{"compound": "bare InP(110) surface", "system": "C atom (bonded to 3 H and C; one of 2 alike) of intact adsorbed acetylacetone (enol), 0.68 nm⁻² coverage", "method": "r²SCAN ΔSCF on r²SCAN+rVV10 geometries", "remark": "its lab check passed, but had no case like this", "C 1s binding energy (referenced to the vacuum level of the adsorbate-free surface, calibrated to one measured line) [eV]": 290.45}
{"compound": "low quartz (silicon dioxide)", "system": "(As(Si)–F(O)) defect complex, charge +1, spin 1/2, about C1 symmetry, nucleus: O with 1 Si at 1.67 Å and 1 As at 1.71 Å, 1.71 Å from the atom with the most spin", "method": "PBEsol on HSE06 geometries", "remark": "this charge is never the stable one", "¹⁷O hyperfine coupling (Axx + Ayy + Azz)/3 [MHz]": -25.7, "anisotropic part b of the ¹⁷O hyperfine interaction (A∥ = a_iso + 2b) [MHz]": -27.3, "nuclear quadrupole coupling constant of ¹⁷O [MHz]": -7.34, "atomic spin population (Voronoi partitioning) [electrons]": 0.155}
{"compound": "m-zirconium oxide", "system": "C(O) center, charge +3, spin 1/2, on the O site with 3 Zr at a mean 2.09 Å, about C1 symmetry, nucleus: O with 4 Zr at 2.11 to 2.32 Å, 4.22 Å from the atom with the most spin", "method": "HSE", "PAW-sphere p spin population of the atom [electrons]": 0.009}
{"compound": "beta-trisilicon tetranitride", "system": "Au(i) center, spin state with total moment 1 μB for defect charge 0 and 0 μB for defect charge -1", "method": "HISS", "remark": "such values missed their lab check", "spectral width of the emission at T = 0 K (e⁻ capture, initial q = 0) [eV]": 0.62, "PL band width W(0 K) for hole capture by the -1 state [eV]": 0.61}
{"compound": "addition channel of the gas-phase MoO2I2 + HCHO reaction leading to Mo(HCOO)(OH)I2", "method": "ωB97X-D3(BJ)", "Hirshfeld charge at the Mo center of the product [e]": 0.61, "Hirshfeld charge at the C center of the product [e]": 0.20}
{"compound": "polar orthorhombic (Pca21) Hf0.5Zr0.5O2 with Gd on 6.25% of the cation sites and compensating vacancies on 1.56% of the O sites", "system": "(001) epitaxial film, biaxial strain of -3%, alloy modelled by one Hf15Zr15Gd2O63 SQS, spatially uniform switching via a tetragonal structure", "method": "r²SCAN", "remark": "the same calculation in r2SCAN+rVV10 missed its lab check; real films switch at far lower fields", "intrinsic Ec from the steepest slope of the path (forward) [MV/cm]": 11.3, "homogeneous-switching coercive field from the path's steepest slope, backward [MV/cm]": 7.6}
{"compound": "polar orthorhombic (Pca21) ZrO2 with Bi on 12.5% of the cation sites and compensating vacancies on 3.12% of the O sites", "system": "no applied stress, random alloy modelled by one Zr28Bi4O62 SQS, single-domain, axis convention: 1 the longest axis, 3 parallel to P on the fluorite-referenced branch", "method": "r²SCAN+rVV10", "e33^clamped-ion [C/m2]": 0.64, "internal-strain term of e33 [C/m2]": -2.48, "C33 at fixed internal atomic coordinates [GPa]": 390}
{"compound": "surface-bound SiCl3F on silicon-terminated NiSi2(111)", "method": "rev-vdW-DF2", "ΔZPVE on adsorption [eV]": 0.02, "net Bader charge of the adsorbate [e]": -0.05, "work function change upon adsorption at one adsorbate per 1.15 nm² [eV]": 0.08, "largest harmonic frequency of the adsorbed species [cm⁻¹]": 899}
{"compound": "the second transition state in the aqueous cleavage of the Si-O bond of Si(NH2)(OH)2-OSiH3 (a cluster model of silicon oxynitride) by HF with H3O⁺", "system": "3 further explicit waters, etchant at 1 mol/L, its parts already together, associative path; at this point: Si-O breaks and H transfer", "method": "ωB97M-V/SMD//B3LYP-D4", "Wiberg index of the scissile Si–O bond to the leaving group": 0.20, "net atomic charge of the silicon centre from intrinsic atomic orbitals [e]": 1.94, "net atomic charge of the leaving O from IAO population analysis [e]": -0.87}
{"compound": "cubic LiAg2Ge", "space_group": "Fm-3m", "system": "monocrystalline with (111) top facet, current flow in the plane of that facet and normal to [10-1], zero surface specularity", "method": "r²SCAN + a Boltzmann size-effect model", "remark": "not checked against measurements; its bulk resistivity comes from a calculation that missed its lab check; the phonons aren't converged", "ρ(295 K) of a square wire, w = h = 5 nm [uOhm cm]": 35.9, "ρ(295 K) of a square wire, w = h = 10 nm [uOhm cm]": 24.3, "ρ(295 K) of a square wire, w = h = 20 nm [uOhm cm]": 18.6}
{"compound": "amorphous oxide with a metal composition of In:Ga:Zn = 4:1:1", "system": "In atom (neighbours O at 2.08, 2.12, 2.22, 2.27 and 2.32 Å; nearest metal In at 2.83 Å; 1.8 Å from the defect) with the most spin in its sphere at an O vacancy (charge +1; the missing O was bonded to 3 In; nearest metals In at 1.8 Å, In at 2.3 Å, In at 2.7 Å, In at 3.8 Å and In at 3.9 Å)", "method": "HSE06 on r²SCAN geometries", "remark": "not checked against measurements; a learned potential made the glass; it may ionize in a larger cell; this method's Ga and In couplings were 30 to 70% too small in two measured radicals; the isotropic part lacks core polarization; this form is never the stable one in HSE06", "A_iso(¹¹⁵In) [MHz]": 1835, "principal ¹¹⁵In hyperfine coupling constant of least magnitude [MHz]": 1784, "principal value of A(¹¹⁵In) with the second-largest magnitude [MHz]": 1785, "largest-magnitude eigenvalue of the In-115 hyperfine matrix [MHz]": 1937}
{"compound": "F segregated at the Σ3 (111)[1-10] symmetric tilt grain boundary in fcc Ir", "system": "on an Ir site at a distance of 2.2 Å from the grain boundary plane, 1 solute atom per 0.77 nm² of boundary", "method": "r²SCAN", "remark": "this method missed its lab check", "impurity segregation energy with respect to the substitutional position in bulk Ir (negative = attractive) [eV]": -0.18}